DFT results

Q: What does B3PW91 give for Cs₃PdH₅ in P4/mbm, #127?
A: The calculated largest E_g near the Fermi energy is 3.607 eV and the calculated energy of the lowest unoccupied state relative to the highest occupied state is 3.607 eV.